GFN1-xTB (tight binding) gives monoclinic Ga2Al4NP2As3 [Cm] an energy of mixing ΔE_mix (reference states: Ga6NP2As3 and Al6NP2As3, both in space group Cm) of -29.21 meV/atom.